First-principles data

With rev-vdW-DF2, we obtain for Mo(PF)F/Mo(110) a nearest-neighbor distance from adsorbate Mo to surface Mo of 2.40 Å, a nearest-neighbour F_ads–Mo_surf distance of 2.24 Å, a nearest-neighbour P_ads–Mo_surf distance of 2.42 Å, a length of the Mo–F bond in the adsorbed state of 2.03 Å, a length of the Mo–P bond in the adsorbed state of 2.48 Å and a length of the F–P bond in the adsorbed state of 1.64 Å.

Calculations on Mo(C₆H₆) adsorbed on the Mo/N-terminated (001) surface of β-Mo₂N with rev-vdW-DF2 yield a nearest-neighbor distance from adsorbate Mo to surface Mo of 2.48 Å, a maximum Mo–C bond distance in the adsorbate of 2.35 Å and a longest intra-adsorbate C-C bond length of 1.43 Å.